{"compound": "gaseous HBr", "system": "name: hydrogen bromide", "method": "ωB97M-V//ωB97X-D3(BJ)", "remark": "not checked against measurements; spin-contaminated; the ion is at best metastable", "anion VDE (anion is a weakly bound complex of fragments) [eV]": 2.42}
{"compound": "gaseous SiF2(NH3)", "system": "name: amminedifluorosilicon", "method": "PBE0-D3(BJ)//ωB97X-D3(BJ)", "remark": "not checked against measurements; the ion is at best metastable", "anion VDE (anion is a weakly bound complex of fragments) [eV]": 0.91}